First-principles data

* tetragonal AlCo$_{2}$Rh$_{2}$Ti$_{2}$Zn [P$\bar{4}$m2]: r²SCAN Rh–Al nearest-neighbor distance 2.56 Å, Ti–Rh nearest-neighbor distance 2.56 Å, Ti–Co nearest-neighbor distance 2.57 Å, Co–Zn nearest-neighbor distance 2.58 Å
* Sc3Pt2Ag3 [P-62m]: r²SCAN Sc–Pt nearest-neighbor distance 2.73 Å, smallest silver–silver separation d$_{min}$ 2.83 Å
* hexagonal Ag$_{6}$Ca$_{2}$La [P6/mmm]: r²SCAN smallest silver–silver separation d$_{min}$ 2.71 Å, Ca–Ag nearest-neighbor distance 3.29 Å, La–Ag nearest-neighbor distance 3.31 Å
* tetragonal As$_{2}$BaFeIr [I$\bar{4}$m2]: r²SCAN Fe–As nearest-neighbor distance 2.45 Å, Ir–As nearest-neighbor distance 2.45 Å, Ba–As nearest-neighbor distance 3.42 Å
* trigonal strontium dodecahydro-closo-dodecaborate [P31c]: r²SCAN B–H nearest-neighbor distance 1.19 Å, Sr–H nearest-neighbor distance 2.57 Å
* amarantite Fe$_{2}$O(SO$_{4}$)$_{2}$·7H$_{2}$O: r2SCAN+U+rVV10 H–O nearest-neighbor distance 0.97 Å, S–O nearest-neighbor distance 1.45 Å, Fe–O nearest-neighbor distance 1.89 Å
* anhydrous carnotite (KO$_{6}$UV): r²SCAN V–O nearest-neighbor distance 1.61 Å, U–O nearest-neighbor distance 1.80 Å, K–O nearest-neighbor distance 2.71 Å
* orthorhombic CdCsTe$_{3}$Y [Cmcm]: r2SCAN+rVV10 Cd–Te nearest-neighbor distance 2.79 Å, Y–Te nearest-neighbor distance 3.12 Å, Cs–Te nearest-neighbor distance 3.81 Å
* orthorhombic FePd$_{3}$Pt$_{2}$ [Cmmm]: r²SCAN Fe–Pd nearest-neighbor distance 2.70 Å, smallest palladium–palladium separation d$_{min}$ 2.71 Å, Pd–Pt nearest-neighbor distance 2.71 Å
* tetragonal Ba$_{3}$Ce$_{2}$F$_{2}$O$_{5}$ [I4/mmm]: r2SCAN+U Ce–O nearest-neighbor distance 2.28 Å, Ba–F nearest-neighbor distance 2.59 Å, Ba–O nearest-neighbor distance 2.73 Å
* tetragonal RuSc$_{4}$Zr [P4/mmm]: r²SCAN Sc–Ru nearest-neighbor distance 2.75 Å, Sc–Zr nearest-neighbor distance 3.17 Å
* orthorhombic CoHfZr [Fddd]: r²SCAN Hf–Co nearest-neighbor distance 2.67 Å, Zr–Co nearest-neighbor distance 2.69 Å
* triclinic C$_{12}$H$_{24}$Cl$_{2}$CuN$_{4}$O$_{18}$Sr$_{2}$ [P$\bar{1}$]: r2SCAN+rVV10 O–H nearest-neighbor distance 0.97 Å, C–H nearest-neighbor distance 1.08 Å, C–O nearest-neighbor distance 1.24 Å, C–N nearest-neighbor distance 1.33 Å, Cu–O nearest-neighbor distance 1.97 Å, H–Cl nearest-neighbor distance 2.08 Å
* rhombohedral BMgPt$_{3}$ [R$\bar{3}$m]: r²SCAN Pt–B nearest-neighbor distance 2.14 Å, Mg–Pt nearest-neighbor distance 2.77 Å
* YCoNiGe2 [I-4m2]: r²SCAN Co–Ge nearest-neighbor distance 2.34 Å, Ni–Ge nearest-neighbor distance 2.34 Å, Y–Ge nearest-neighbor distance 3.11 Å
* hexagonal AgNdSn [P6$_{3}$mc]: r²SCAN Ag–Sn nearest-neighbor distance 2.84 Å, Nd–Ag nearest-neighbor distance 3.14 Å